Computed values

A carbon-on-oxygen substitution in La2Ta3O8S2 [Pnnm, #58] (4g site at (0.13, 0.55, 0), under growth conditions most favorable to the defect) was studied in r2SCAN with HSE06 band edges (remark: further charges may be stable), where its formation energy E_f of the defect with charge -1 for a Fermi level at the top of the valence band equals 3.04 eV and its formation energy E_f of the defect with charge -2 for a Fermi level at the top of the valence band equals 3.82 eV.
Within r2SCAN+rVV10, a (110)-oriented surface of AgGaTeSe [Cc, #9] (Te-terminated, with Ga beneath, from the bulk band edges) is found to have an E_vac − E_VBM of 5.30 eV.